First-principles data

(310) Ca₆Al₇O₁₆F surface (space group I-42d, no. 122) by r2SCAN → surface formation energy 1.24 J/m2
AgZn₂AlS₄ (silver zinc aluminum sulfide) (space group I-42m, no. 121) by Boltzmann equation in the hybrid HSE06 → ratio of coherences' conductivity κC to total lattice thermal conductivity at 300 K (Boltzmann equation, HSE06) 1.82 %, lattice thermal conductivity anisotropy κ_max/κ_min at 300 K (HSE06) 1.36, HSE06 lattice thermal conductivity along the least conductive direction at 300 K 4.12 W m-1 K-1, mean relative phonon linewidth at 300 K (HSE06) 2.1 %, HSE06-BTE ⟨κl⟩ at 300 K 5.11 W m-1 K-1
CoNiSi (cobalt nickel silicide) (space group Pnma, no. 62), (101) slab by r2SCAN → workfunction 4.77 eV
HfNb₂Mo intermetallic (space group Immm, no. 71) by r²SCAN+rVV10 → intermediate-to-maximum principal plasma frequency ratio 0.83, integrated solar absorptance A_sol of an optically flat surface 35 %, T_vis (daylight, 10 nm thick film) 20 %, plasmonic quality factor −ε1/ε2 at 633 nm 0.05, 633 nm reflectivity 58 %, polarization contrast in reflectance at 633 nm 3 points
ScGaO₃ (scandium gallium oxide) (space group C2/m, no. 12) by PBEsol → ΔHf -2.78 eV/atom
Sc₆Sn₂O (scandium tin oxide) (space group Fm-3m, no. 225) by r2SCAN → mean atomic volume 20.0 Å³/atom
Li₃CuO₃ (lithium copper oxide) (space group P4₂/mnm, no. 136), (101) slab by r²SCAN+U → surface formation energy 0.72 J/m2
ZrW2 (space group Fd-3m) by r2SCAN → incompressibility 222 GPa
HfTiN2 (space group R-3m) by Eliashberg theory (on r²SCAN's linear response, with PBEsol's spin-orbit correction) → electronic heat capacity coefficient calculated with r2SCAN, after any correction for spin-orbit interaction 6.59 mJ/(mol K²), superconducting transition temperature from anisotropic Eliashberg theory in r2SCAN, including any correction for spin-orbit coupling 11.5 K, EPC constant λ 0.80, superconducting transition temperature from isotropic Eliashberg theory 10.6 K, r2SCAN Fermi-surface spread of the superconducting gap Δk, including any spin-orbit correction 48 %, intrinsic London penetration depth from r²SCAN, with any correction for spin-orbit coupling 38 nm
Ca3LaIn4 (space group R-3m) by r2SCAN → ΔHf -0.60 eV/atom
Cd4SeS3 (space group R3m) by r2SCAN → computed energy band gap 1.18 eV
Nb₃GaC₂ (niobium gallium carbide) (space group P6₃/mmc, no. 194) by phonons alone in PBEsol, at 300 K → electron mean free path λ (300 K) 5.6 nm
Li₃Nb₃TeO₁₂ (space group R3, no. 146) by r2SCAN → incompressibility 120 GPa
Ca₃La₂Sb₃O₁₄ (space group C2/m, no. 12) by r2SCAN → mean atomic volume 13.7 Å³/atom
Sc₃HfSi₈ (scandium hafnium silicide) (space group Pmm2, no. 25) by r2SCAN → shear modulus μ 82 GPa, modulus of elasticity 194 GPa
ordered ReSe₁.₅S₀.₅ (space group P-1, no. 2) by r²SCAN+rVV10 → ΔHf -0.52 eV/atom
Hf₉Mo₄Co intermetallic (space group P6₃/mmc, no. 194), (10-12) slab, non-spin-polarized by r2SCAN → surface formation energy 2.30 J/m2
Cu₃TaTe₂Se₂ (space group Cmm2, no. 35) by r²SCAN+rVV10 → lattice thermal conductivity κa at 300 K from r2SCAN BTE calculations 5.03 W m-1 K-1, b-axis lattice thermal conductivity at 300 K from the Boltzmann transport equation with r2SCAN 4.78 W m-1 K-1, κL,c(300 K) from DFT (r2SCAN) + phonon BTE 4.66 W m-1 K-1, phonon mean free path at which the normalized cumulative κL reaches 0.5 (BTE with r2SCAN, T = 300 K) 86.7 nm, κL (avg., isotopically pure, 300 K, r2SCAN-BTE) 4.87 W m-1 K-1, proportion of heat-carrying phonon scattering due to four-phonon interactions in an r2SCAN BTE calculation at 300 K 7.1 %
Rb₂Mn₃O₄ (rubidium manganese oxide) (space group C2/c, no. 15) by HSE06 → computed Eg (direct) 2.32 eV
Mn₂CoSn₃ intermetallic (space group Cmmm, no. 65) by r2SCAN → mean atomic volume 19.4 Å³/atom
Zn₃Mn₉O₁₆ (zinc manganese oxide) (space group P-4m2, no. 115) by HSE06, on the structure from r²SCAN, of the electrons alone, at long wavelengths → birefringence 0.257, RI 2.138
Y₇Rh₃ intermetallic (space group P6₃mc, no. 186) by r2SCAN → incompressibility 61 GPa
Ba₃Sc(CO₃)F₇ (space group Cmcm, no. 63) by HSE06 → computed energy band gap 7.15 eV
Pd₂SnBi intermetallic (space group Pmmn, no. 59) by r²SCAN+rVV10 → incompressibility 113 GPa
Sr2Ca3Bi4 (space group P21/c) by r²SCAN with the gap of HSE06, with independent particles → optical constant k of the film at 193 nm 1.86, n (film, λ = 193 nm) 1.12
Fe₁₃Zn₃ intermetallic (space group Pm-3m, no. 221), (310) slab by r2SCAN → surface formation energy 2.24 J/m2
Ca₃Al₂Si₃O₁₂ garnet by r2SCAN → incompressibility 171 GPa [measured: bulk modulus 169.1 GPa (grossular)]
CaGeO3 perovskite (space group Pnma) by r2SCAN → lattice thermal conductivity along the most conductive direction at 300 K (BTE, r2SCAN) 9.29 W m-1 K-1
CoAl₆ intermetallic (space group Cmcm, no. 63) by r²SCAN+rVV10, for the best-conducting or the mean polarisation → lowest plasmon energy for the electric field along the most conductive direction or averaged over directions 17.22 eV
GeSeS (space group P2₁/c, no. 14) by r²SCAN+D4 → magnetic moment per atom 0.00 μ_B/atom
calcium fluoride (space group Fm-3m, no. 225) by r²SCAN0 → computed Eg (direct) 10.94 eV, density 3.26 g cm⁻³, E_compound − E_competing phases -1488 meV/atom [measured: smallest direct gap 11.7 eV (fluorite, single crystal, Γ15-Γ1 interband transition, above exciton peak, reflection spectra), density 3.18 g/cm³ (cubic, 293 K)]
magnesium zirconate (space group R-3, no. 148) by r²SCANh → computed energy band gap 6.03 eV